At the GGA-PBEsol level, the Σ35 (513)[11-2] symmetric tilt grain boundary in fcc Al (remark: the same calculation in r2SCAN missed its lab check) shows an E_GB of 0.481 J/m².
According to r2SCAN + a Boltzmann size-effect model, CaPd2P2 (I4/mmm) ((101) top surface, current along [010], single crystal with fully diffuse surfaces) (remark: not checked against measurements; its bulk resistivity comes from a calculation that missed its lab check) has a square-wire resistivity at 295 K and 5 nm linewidth of 66.6 micro-ohm cm, a square-wire resistivity at 295 K and 10 nm linewidth of 49.2 micro-ohm cm and a square-wire resistivity at 295 K and 20 nm linewidth of 40.0 micro-ohm cm.
According to PBE0-D3(BJ)//ωB97X-D3(BJ), the reaction IF3(g) → IF2(g) + F(g) (remark: not checked against measurements) has a 0 K bond dissociation energy of 2.87 eV.
At the ωB97M-V/C-PCM//B3LYP-D4 level, the aqueous cleavage of the Si-N bond of Si(NH2)2(OH)-NHSiH3 (a cluster model of silicon nitride) by HO2⁻ (keeping its O-O bond) (3 additional explicit water molecules, 1 M etchant, associative mechanism) (remark: this method missed its lab check; ωB97M-V's Si-N barriers are far below those from measured etch rates) shows a Gibbs free energy barrier at 25 °C (largest rise from the reactants or any preceding minimum) of 59.1 kJ mol⁻¹ and a per-bond log10 TST rate (rate in s⁻¹) for 1 M etchant at T = 25 °C of 2.4.
According to r2SCAN+rVV10, a surface Hf atom (bonded to 6 O, and to O of the adsorbate; 1.3 Å below the adsorbate-free surface's top heavy atom; one of 2 alike) beside reacted HCOOH (split into CHO2 (on Hf) and H (on O)) on bare monoclinic HfO2(-111) (coverage 0.76 per nm²) (remark: other products may be lower) has a shortest Hf–O bond length of 2.05 Å, a longest Hf–O bond of 2.22 Å and a substrate–adsorbate bond distance d(Hf–O) of 2.17 Å.
According to optB88-vdW on rev-vdW-DF2 geometries, an ordered monolayer of the carboxylic acid C12H24O2 (R-COOH → RCOO* + ½ H2, R = undecyl) on pristine (111) facet of Cu (grafting density 4.55 molecules/nm², 1 per simulation cell) (remark: not checked against measurements; noisy by about 0.05 eV) has a work function of the surface without the monolayer of 5.06 eV.
At the r2SCAN+rVV10 level, a C atom (in CH3; bonded to 3 H, and to 3 Ru of the surface; one of 2 alike) of reacted InMe3 (split into CH3In (on Ru) and 2 × CH3 (on Ru)) on bare Ru(0001) (coverage 0.99 per nm²) (remark: other products may be lower) shows a shortest C–H bond length of 1.11 Å, a longest C–H bond of 1.12 Å, a C–Ru(surf) bond length of 2.29 Å and a height relative to the topmost heavy atom of the surface before adsorption of 1.7 Å.
According to ωB97M-V//ωB97X-D3(BJ), the gas-phase dissociative electron attachment e⁻ + GeF4(NMe3) → GeF3(NMe3) + F⁻ (remark: not checked against measurements) has a thermodynamic threshold (T = 0 K) of 1.91 eV.
According to r2SCAN+rVV10, polar orthorhombic (Pca21) Hf0.5Zr0.5O2 with Al on 18.8% of the cation sites and compensating vacancies on 4.69% of the O sites (at zero stress, single quasirandom Hf13Zr13Al6O61 supercell without domain walls, tensor axes: 1 long axis, 3 along P (P = 0 in fluorite)) has a frozen-ion piezoelectric stress coefficient e33 of 0.42 C/m2, a piezoelectric tensor component e33, internal-displacement contribution of -1.83 C/m2 and a C33 at fixed internal atomic coordinates of 417 GPa.
According to r²SCAN, an O atom (bonded to 1 In and 2 Ga; 3.33 Å from the defect) at interstitial H (charge +1; as a hydroxyl; nearest metals Ga at 2.5 Å, Zn at 2.5 Å, Zn at 2.9 Å, In at 3.1 Å and In at 3.4 Å) in low-density amorphous InGaZnO4 (5.24 g/cm³) (remark: such values missed their lab check; a learned potential made the glass) has a C_Q(¹⁷O) of 5.00 MHz and a quadrupolar asymmetry parameter η_Q of 0.81.
According to RPBE//rev-vdW-DF2, MoOI(ads) → MoO(ads) + I(ads) on Si-terminated Mo3Si(110) (remark: this method puts whole depositions too far uphill) has a reaction energy at infinite separation of the adsorbed species of 0.41 eV.
At the r2SCAN+rVV10//rev-vdW-DF2 level, the Al(C2H5)3* + TiCl4* ⟶ Al(C2H5)3Cl* + TiCl3* step at the Al-terminated γ-TiAl (110) slab (remark: the same calculation in rev-vdW-DF2 missed its lab check; the slab's lower magnetic state isn't used) shows a ΔE‡ from the separately adsorbed reactants of 1.27 eV.
At the transition-state theory on r2SCAN+rVV10 level, Mo(CO)6 adsorbed on 2×1 reconstruction of Si(100) with one OH and one H coadsorbed on each dimer and OH at the same end of every dimer in a row (A = 1.18 nm² per cell) (remark: not checked against measurements) shows a log10 of the molecular desorption rate constant in s⁻¹ at 150 °C of 12.4.
At the r2SCAN-D4/SMD//B3LYP-D4 level, the aqueous cleavage of the Si-O bond of SiH3-OSiH3 (a cluster model of hydrogen silsesquioxane) by OH⁻ (3 further explicit waters, etchant at 1 mol/L, associative path) (remark: this method missed its lab check; rough, as its top isn't a saddle) shows a Gibbs free energy barrier at 25 °C (largest rise from the reactants or any preceding minimum) of 35.9 kJ mol⁻¹ and a per-bond log10 TST rate (rate in s⁻¹) for 1 M etchant at T = 25 °C of 6.5.
At the r²SCAN level, vacancy-mediated migration of Li in TiAl3 (I4/mmm) (Al sublattice, paired with V_Al, rich limits at the elemental references or the onset of spontaneous vacancy formation, other compounds not considered) (remark: this method missed its lab check; an upper bound; diffusion in real samples may be far faster) shows an activation energy of diffusion with equilibrium vacancies, Ti-rich of 2.98 eV and an activation energy of diffusion with equilibrium vacancies, Al-rich of 3.56 eV.
According to HSE06-D3(BJ)//r2SCAN+rVV10, the reaction O-H* + SiHCl3 → O-SiHCl2* + HCl (first ligand exchange) on hydroxylated α-Al2O3(0001), with 15.3 bridging OH per nm² (1.37 nm² cell) (remark: r2SCAN+rVV10 missed its lab check on barriers) has an activation barrier relative to the adsorbed state of 0.48 eV, a relative energy of the transition state (zero = separated reactants) of -0.10 eV and an overall energy barrier including desorption (largest rise from any state to a later one) of 0.68 eV.
At the r2SCAN-D4//ωB97X-D3(BJ) level, the gas-phase dissociative electron attachment e⁻ + CrO2I2 → CrO2I⁻ + I (remark: not checked against measurements; the double hybrid and the other functionals disagree) shows a thermodynamic threshold (T = 0 K) of -1.05 eV.
At the RPBE+D4 level, W at the coincidence interface between Ru(0001) and bilayer graphene (1 solute per 0.82 nm², 13:16 surface-cell coincidence, twist 13.9°, graphene strain -1% and -1%) (remark: not checked against measurements; an idealized interface, with no sites tried inside the graphene) shows a minimum segregation energy over all sites, relative to a substitutional site in bulk Ru (negative if bound) of -0.39 eV.
According to B3LYP-D4/C-PCM, the aqueous cleavage of the Si-N bond of Si(OSiH3)2(NH2)-NHSiH3 (a cluster model of silicon oxynitride) by H3PO4 (3 further explicit waters, etchant at 1 mol/L, associative path) (remark: this method missed its lab check; probably overstates the barrier, as another protonated group would leave first; ωB97M-V's Si-N barriers are far below those from measured etch rates) has a G(top) − G(bottom) at 25 °C for the two points that set the ωB97M-V barrier of 19.6 kJ mol⁻¹.
According to B2GP-PLYP-D3(BJ)//ωB97X-D3(BJ), gaseous Nb(NtBu)⁺ (triplet, cation of: (tert-butylimido)niobium) (remark: the singlet is spin-contaminated, so the true gap is probably about twice this) has a relative electronic energy of the singlet (triplet = 0) of 0.14 eV.
According to LAK on r2SCAN geometries, an O atom (bonded to 3 In and 1 Zn; 2.55 Å from the defect) at an O vacancy holding two H (charge +2; as one H on metal and a hydroxyl; the missing O was bonded to 3 In and 1 Zn; nearest metals In at 2.0 Å, In at 2.5 Å, In at 2.6 Å, Zn at 2.6 Å and In at 3.6 Å) in amorphous indium gallium zinc oxide with an atomic ratio of In:Ga:Zn = 5:1:3 (remark: such values missed their lab check; a learned potential made the glass) has a C_Q(¹⁷O) of 1.44 MHz.
At the ωB97M-V//ωB97X-D3(BJ) level, the gas-phase dissociative ionization e⁻ + TaCl(OMe) → Ta(OMe) + Cl⁺ + 2 e⁻ (remark: not checked against measurements; a ground state's spin is unsure; spin-contaminated) shows a thermodynamic threshold (T = 0 K) of 18.41 eV.
According to RPBE ΔSCF on r2SCAN+rVV10 geometries, a C atom (bonded to 3 H and C; one of 2 alike) of intact adsorbed iPrOH on bare Co(0001) (coverage 1.19 per nm²) (remark: the hole is probably overscreened in this small cell) has a C 1s binding energy (referenced to the Fermi level, calibrated to one measured line) of 284.88 eV.
At the LAK on r2SCAN geometries level, an O atom (bonded to 3 In and 1 Zn; 2.99 Å from the defect) at interstitial H (charge -1; as H on metal; nearest metals Zn at 1.7 Å, In at 1.9 Å, Ga at 2.4 Å, Zn at 3.2 Å and In at 3.3 Å) in amorphous indium gallium zinc oxide with an atomic ratio of In:Ga:Zn = 3:1:2 (remark: such values missed their lab check; a learned potential made the glass; usually not the lowest form at this charge) shows a C_Q(¹⁷O) of -1.15 MHz.